## Y2SSe2 in P-6m2
GGA-PBEsol results
computed energy band gap: 0.8 eV

## PbZnSeTe in R3m
PBE+D3(BJ) results
CBM effective mass: 0.34 m₀